We ran DFT-LDA on the MgAg5Ga6(010) surface in C2/m, monoclinic (t_film = 8.8 Å) and found that its theoretical band gap is 0.00 eV.
We ran DFT-LDA on the (11-20) surface of PbMn2O6 in P-31m (9.8 Å film) (remark: not the ground state) and found that its theoretical band gap is 0.00 eV.
We ran HSE06 hybrid DFT on Pb4SnS4Se in I4mm, tetragonal and found that its theoretical band gap is 0.78 eV.
When the Mg2ZrRh(100) surface in I4/mmm, tetragonal (t_film = 4.3 Å) is calculated with r2SCAN meta-GGA, the theoretical band gap is 0.00 eV.
We ran r2SCAN meta-GGA on the (0001) surface of Sr3As2 in P-3m1 (6.7 Å film) and found that its theoretical band gap is 1.22 eV.
We ran HSEsol on the Mo4Cr5(110) surface in I4/mmm, tetragonal (t_film = 18.9 Å) and found that its theoretical band gap is 0.00 eV.
When the Pd3Cu(0001) surface in P63/mmc, hexagonal (t_film = 8.9 Å) is calculated with HSE06 hybrid DFT, the theoretical band gap is 0.00 eV.
When Ba2Sr4TiO8 in I4/mmm, tetragonal is calculated with HSE06 hybrid DFT, the theoretical band gap is 3.96 eV.
We ran HSE06 hybrid DFT on Ge3Cl8 in P21/c and found that its theoretical band gap is 2.74 eV.
We ran HSE06 hybrid DFT on La2Ir2Cu in Immm, orthorhombic and found that its theoretical band gap is 0.00 eV.
We ran HSE03 on a (010) surface slab of Ta2NbP (around 14 Å in thickness, indices relative to the ordered structure's axes, outermost Nb exchanged for Zr) and found that its theoretical band gap is 0.00 eV.
We ran HSEsol on the (110) surface of Ni5Ge in Cmme (4.0 Å film) and found that its theoretical band gap is 0.00 eV.